DFT results

tetragonal VNbO4 [No. 119] / LDA / volume 11.6 Å³/atom
galena (PbS) [Fm-3m] / r²SCAN / shear modulus (Hill average) 33.53 GPa / Young's modulus (Hill average) 84.93 GPa / elastic constant C11 146.3 GPa / elastic constant C12 17.79 GPa / elastic constant C44 21.01 GPa; vs lab value: shear modulus 33 GPa (cubic, polycrystal, 293 K, isotropic average from single-crystal data), Young's modulus 70.4 GPa (ultrasonic pulse echo), C11 124 GPa (galena, 298 K), C12 28.9 GPa (galena, 298 K), C44 24.8 GPa (cubic)
cubic K3TeF [No. 221], +1.2% (001) biaxial strain / PET-OMat-S (machine-learned potential) / energy relative to the unstrained cell 1.168 meV/atom / mean in-plane stress, positive in tension 0.501 GPa
monoclinic Rb2GeS3 [No. 12] / PBEsol / shortest distance from Ge to its first shell of neighbours 2.171 Å / longest distance from Ge to its first shell of neighbours 2.303 Å